When amorphous Pd78Cu6Si16 (non-spin-polarized DFT) is calculated with r2SCAN (remark: a learned potential made the glass), the mean Bader charge per Cu atom is 0.23 e, the mean Bader charge per Pd atom is -0.25 e and the mean Bader charge per Si atom is 1.13 e.
When the fcc-Cu0.833Ni0.167 random alloy is calculated with r2SCAN, the average net Bader charge of Cu is 0.01 e and the average net Bader charge of Ni is -0.06 e.